Relaxed structures from a DFT study of the etch step (*O)2SnF2 + HF(g) + H2O(g) → (*O)SnF3···*OH + H2O(g) (HF adding across the Sn-O back bond, with H2O as the proton's relay; once the site has reacted with 1 HF; Sn in place of the reacting Si atom; the site also has a dative bond to *OH) on α-cristobalite SiO2(101) with 4.9 single silanols per nm²

They can include metastable forms, forms that only their symmetry keeps from distorting, and reference structures, such as a clean host or a free molecule. Many lattices were held, and may come from another functional. Learned potentials proposed many of the starting structures, and made any amorphous part.

A slab (3 F, 19 H, 64 O, 31 Si and 1 Sn atoms), relaxed in r2SCAN+rVV10 with the first 40 atoms held:
118
Lattice="12.8567 0 0 -2.0524 12.6918 0 0 0 25" pbc="T T F"
H 7.08 2.814 6
H 3.353 5.987 6
H -0.375 9.16 6
H 8.755 12.333 6
H 1.73 0.184 6.474
H 10.859 3.357 6.474
H 7.132 6.53 6.474
H 3.405 9.703 6.474
O 5.86 1.102 7.332
O 2.133 4.275 7.332
O 11.262 7.448 7.332
O 7.535 10.621 7.332
Si 6.589 2.542 7.355
Si 2.862 5.715 7.355
Si -0.866 8.888 7.355
Si 8.264 12.061 7.355
Si 2.254 0.295 7.843
O 9.267 0.518 7.774
Si 11.383 3.467 7.843
O 5.539 3.691 7.774
Si 7.656 6.64 7.843
O 1.812 6.864 7.774
Si 3.929 9.813 7.843
O 10.941 10.037 7.774
O 0 2.816 7.898
O 9.129 5.989 7.898
O 5.402 9.162 7.898
O 1.675 12.335 7.898
Si 5.232 0.017 8.345
O 2.383 1.84 8.29
Si 1.505 3.19 8.345
O 11.512 5.013 8.29
Si 10.634 6.363 8.345
O 7.785 8.186 8.29
Si 6.907 9.536 8.345
O 4.058 11.358 8.29
O 7.806 2.577 8.414
O 4.078 5.75 8.414
O 0.351 8.923 8.414
O 9.481 12.096 8.414
Si 9.106 1.72 8.847
Si 1.643 8.065 8.843
Si 10.777 11.237 8.85
O 10.409 2.675 8.869
Si 5.38 4.896 8.855
O 6.684 5.848 8.863
O 2.956 9.008 8.871
O -0.775 12.19 8.866
O 1.554 3.853 9.812
O 10.729 7.029 9.805
O 6.896 10.16 9.837
O 5.268 0.6 9.853
O 1.358 7.475 10.318
O 10.53 10.663 10.337
O 8.948 1.17 10.374
O 5.216 4.353 10.371
O 0.188 2.115 11.205
O 9.191 5.411 11.152
Si 10.047 6.785 11.232
O 1.722 11.608 11.221
Si 4.551 0.347 11.286
Si 0.919 3.56 11.258
O 5.544 8.431 11.267
Si 6.288 9.891 11.314
O 3.492 1.576 11.497
O -0.153 4.716 11.608
O 9.055 7.996 11.565
Si 9.544 1.501 11.829
Si 1.91 7.627 11.825
Si 11.08 10.824 11.85
O 5.278 11.051 11.763
Si 5.69 4.49 11.914
O 3.386 6.976 11.887
O -0.331 10.125 11.967
O 10.954 0.799 12.112
O 7.199 3.937 12.125
O 9.666 3.065 12.176
O -1.597 12.383 12.241
Si 8.733 4.387 12.314
Si 4.88 7.398 12.313
O 2.065 9.175 12.265
Si 1.185 10.545 12.325
Si 12.531 1.092 12.356
O 2.08 3.608 12.382
O 5.736 6.037 12.414
O 11.184 6.727 12.378
O 7.487 9.865 12.394
O 5.533 0.426 12.547
Si 3.366 2.663 12.692
Si -0.367 5.849 12.744
O 4.679 3.607 12.809
O 0.922 6.823 12.826
Si 8.822 9.054 12.767
O 8.446 0.908 12.938
O 10.053 10.099 12.859
Sn 4.909 12.074 13.406
H 8.375 1.414 13.765
O -0.093 1.778 13.815
O 8.964 5.064 13.78
O 4.836 8.115 13.802
H 4.265 8.914 13.83
O 1.247 11.181 13.817
H 0.819 1.727 14.147
O 2.988 1.943 14.105
H 9.88 5.057 14.102
O -0.742 5.14 14.164
H 8.699 7.331 14.191
O 8.613 8.292 14.18
H 3.496 1.154 14.332
H -0.368 4.266 14.33
F 3.867 10.594 14.284
H 2.081 10.992 14.275
F 6.494 11.291 14.478
H 5.818 8.647 14.934
F 6.845 0.558 14.953
H 6.379 10.229 15.108
O 6.194 9.266 15.645
H 5.465 9.434 16.259

A slab (3 F, 19 H, 64 O, 31 Si and 1 Sn atoms), relaxed in r2SCAN+rVV10 with the first 40 atoms held:
118
Lattice="12.8567 0 0 -2.0524 12.6918 0 0 0 25" pbc="T T F"
H 7.08 2.814 6
H 3.353 5.987 6
H -0.375 9.16 6
H 8.755 12.333 6
H 1.73 0.184 6.474
H 10.859 3.357 6.474
H 7.132 6.53 6.474
H 3.405 9.703 6.474
O 5.86 1.102 7.332
O 2.133 4.275 7.332
O 11.262 7.448 7.332
O 7.535 10.621 7.332
Si 6.589 2.542 7.355
Si 2.862 5.715 7.355
Si -0.866 8.888 7.355
Si 8.264 12.061 7.355
Si 2.254 0.295 7.843
O 9.267 0.518 7.774
Si 11.383 3.467 7.843
O 5.539 3.691 7.774
Si 7.656 6.64 7.843
O 1.812 6.864 7.774
Si 3.929 9.813 7.843
O 10.941 10.037 7.774
O 0 2.816 7.898
O 9.129 5.989 7.898
O 5.402 9.162 7.898
O 1.675 12.335 7.898
Si 5.232 0.017 8.345
O 2.383 1.84 8.29
Si 1.505 3.19 8.345
O 11.512 5.013 8.29
Si 10.634 6.363 8.345
O 7.785 8.186 8.29
Si 6.907 9.536 8.345
O 4.058 11.358 8.29
O 7.806 2.577 8.414
O 4.078 5.75 8.414
O 0.351 8.923 8.414
O 9.481 12.096 8.414
Si 9.105 1.721 8.849
Si 1.645 8.065 8.848
Si 10.778 11.238 8.845
O 10.409 2.672 8.869
Si 5.378 4.895 8.857
O 6.683 5.847 8.863
O 2.956 9.012 8.868
O -0.774 12.189 8.867
O 5.272 0.614 9.847
O 1.543 3.852 9.813
O 10.703 7.03 9.807
O 6.938 10.138 9.849
O 1.38 7.482 10.328
O 10.524 10.664 10.331
O 8.934 1.169 10.374
O 5.199 4.341 10.365
O 0.143 2.139 11.206
O 9.184 5.387 11.154
Si 10.026 6.767 11.235
O 1.744 11.629 11.227
Si 4.543 0.381 11.274
Si 0.893 3.577 11.256
O 5.546 8.43 11.276
Si 6.292 9.87 11.305
O 3.473 1.593 11.481
O -0.165 4.745 11.6
O 9.017 7.976 11.575
O 5.335 11.081 11.727
Si 9.51 1.49 11.839
Si 1.916 7.646 11.844
Si 11.081 10.847 11.837
Si 5.671 4.492 11.91
O 3.391 7.007 11.94
O -0.33 10.161 11.957
O 10.925 0.787 12.118
O 7.175 3.919 12.107
O 9.631 3.05 12.205
O -1.616 12.406 12.226
Si 8.702 4.378 12.328
O 2.049 9.201 12.27
Si 1.186 10.571 12.327
Si 12.498 1.109 12.355
O 2.052 3.615 12.383
O 5.738 6.037 12.39
O 11.168 6.745 12.374
Si 4.894 7.416 12.373
O 7.485 9.862 12.445
O 5.536 0.495 12.533
Si 3.339 2.673 12.688
Si -0.38 5.871 12.746
O 4.651 3.615 12.808
O 0.905 6.849 12.828
Si 8.858 9.033 12.779
O 10.052 10.112 12.842
O 8.427 0.893 12.966
Sn 4.873 12.088 13.35
H 8.387 1.525 13.747
O -0.122 1.783 13.816
O 8.901 5.103 13.769
O 4.97 8.095 13.843
H 6.986 10.588 13.792
O 1.237 11.237 13.809
H 4.411 8.876 13.992
H 0.793 1.747 14.141
O 2.959 1.92 14.084
H 9.794 5.081 14.145
H 3.374 1.062 14.241
O -0.75 5.162 14.163
O 8.717 8.344 14.23
F 3.833 10.617 14.197
H -0.378 4.289 14.338
H 8.478 7.41 14.271
H 2.046 11.01 14.294
O 6.512 11.175 14.451
F 8.046 2.348 15.019
F 6.699 0.373 15.076
H 7.409 1.647 15.241
H 6.179 10.601 15.155

A slab (2 F, 16 H, 63 O, 31 Si and 1 Sn atoms), relaxed in r2SCAN+rVV10 with the first 40 atoms held:
113
Lattice="12.8567 0 0 -2.0524 12.6918 0 0 0 25" pbc="T T F"
H 7.08 2.814 6
H 3.353 5.987 6
H -0.375 9.16 6
H 8.755 12.333 6
H 1.73 0.184 6.474
H 10.859 3.357 6.474
H 7.132 6.53 6.474
H 3.405 9.703 6.474
O 5.86 1.102 7.332
O 2.133 4.275 7.332
O 11.262 7.448 7.332
O 7.535 10.621 7.332
Si 6.589 2.542 7.355
Si 2.862 5.715 7.355
Si -0.866 8.888 7.355
Si 8.264 12.061 7.355
Si 2.254 0.295 7.843
O 9.267 0.518 7.774
Si 11.383 3.467 7.843
O 5.539 3.691 7.774
Si 7.656 6.64 7.843
O 1.812 6.864 7.774
Si 3.929 9.813 7.843
O 10.941 10.037 7.774
O 0 2.816 7.898
O 9.129 5.989 7.898
O 5.402 9.162 7.898
O 1.675 12.335 7.898
Si 5.232 0.017 8.345
O 2.383 1.84 8.29
Si 1.505 3.19 8.345
O 11.512 5.013 8.29
Si 10.634 6.363 8.345
O 7.785 8.186 8.29
Si 6.907 9.536 8.345
O 4.058 11.358 8.29
O 7.806 2.577 8.414
O 4.078 5.75 8.414
O 0.351 8.923 8.414
O 9.481 12.096 8.414
Si 9.106 1.722 8.838
Si 1.648 8.064 8.849
Si 10.778 11.237 8.848
O 10.408 2.675 8.87
Si 5.378 4.893 8.854
O 6.681 5.846 8.864
O 2.954 9.018 8.867
O -0.774 12.19 8.865
O 1.55 3.879 9.8
O 10.648 7.025 9.817
O 6.95 10.144 9.837
O 5.259 0.614 9.854
O 8.942 1.136 10.349
O 5.195 4.304 10.347
O 1.424 7.473 10.332
O 10.541 10.67 10.337
O 0.17 2.19 11.207
Si 0.898 3.636 11.248
Si 4.506 0.42 11.273
O 9.136 5.474 11.275
Si 9.994 6.848 11.28
O 5.549 8.452 11.29
Si 6.296 9.891 11.29
O 1.709 11.671 11.254
O 3.456 1.643 11.473
O -0.162 4.803 11.583
O 9.028 8.088 11.627
O 5.27 11.102 11.583
Si 9.566 1.49 11.783
Si 11.085 10.877 11.846
Si 5.69 4.466 11.883
Si 1.948 7.662 11.852
O 3.422 7.034 12.007
O -0.336 10.167 12
O 10.98 0.806 12.086
O 9.655 3.054 12.102
O 7.179 3.857 12.075
O 2.064 9.228 12.237
O -1.554 12.445 12.186
Si 12.548 1.137 12.341
Si 8.693 4.349 12.347
O 5.784 6.018 12.313
Si 1.184 10.579 12.34
O 2.059 3.686 12.375
O 11.175 6.806 12.381
Si 4.953 7.4 12.382
O 7.432 9.975 12.444
O 5.497 0.546 12.554
Si 3.327 2.724 12.683
Si -0.379 5.923 12.74
O 4.659 3.631 12.81
O 0.918 6.886 12.83
Si 8.795 9.173 12.817
O 8.504 0.804 12.888
O 10.032 10.21 12.866
Sn 4.836 12.06 13.201
H 8.688 1.023 13.819
O -0.101 1.786 13.815
O 1.294 11.224 13.831
O 8.838 4.863 13.871
O 5.147 7.984 13.88
H 0.813 1.772 14.146
O 2.922 1.964 14.07
H 4.698 8.817 14.096
F 3.972 10.527 14.085
H 3.343 1.113 14.245
H 9.716 5.119 14.184
O -0.739 5.207 14.154
O 8.674 8.497 14.276
H 2.045 10.889 14.34
H -0.333 4.356 14.351
H 7.846 8.054 14.492
F 5.404 12.623 14.955
